Pd5TlSe in P4/mmm, r2SCAN structure / r2SCAN meta-GGA / product of bulk resistivity and electron mean free path for current along a, with constant mean free path 19.4 ×10⁻¹⁶ Ω m² / ρλ along the c axis at constant λ 19.3 ×10⁻¹⁶ Ω m² / product of bulk resistivity and electron mean free path ρ0λ (constant λ, conductivity averaged over directions) 19.3 ×10⁻¹⁶ Ω m²